{"compound": "non-crystalline InGaZnO4 formed by cooling at 270 kelvin per picosecond", "system": "O vacancy holding one H (charge 0; as H on metal; the missing O was bonded to 2 In and 1 Ga; nearest metals Ga at 1.7 Å, In at 2.3 Å, In at 3.3 Å, Ga at 3.5 Å and Zn at 3.7 Å)", "method": "HSE", "remark": "not checked against measurements; a learned potential made the glass", "energy relative to the mean of the two neighbouring charge states (positive if this form is never stable) [eV]": 1.26}